Calculated properties

Calculations on the recoil ejection of GeH2 from the surface of slab of Si0.5Ge0.5(100)-(2×1) with each dimer atom capped by a single H and HF subsequently added at an areal density of 2.4 nm⁻² (kick along the outward normal to the group GeH2 as a whole, which has 1 Ge-Si and 1 Ge-Ge bonds to the surface and whose Ge lies 2.98 Å below the highest atom, 1.22 nm² cell at 0 K, one trajectory after a recoil of 5.64 eV) with r²SCAN molecular dynamics yield a normal translational energy of GeH2 at t = 14.8 fs of 4.74 eV, a normal translational energy of GeH2 at t = 29.8 fs of 3.23 eV, a normal translational energy of GeH2 at t = 49.3 fs of 1.67 eV, a normal translational energy of GeH2 at t = 80.8 fs of 0.54 eV, a normal translational energy of GeH2 at t = 137.8 fs of 0.20 eV and a normal translational energy of GeH2 at t = 223.3 fs of 0.11 eV.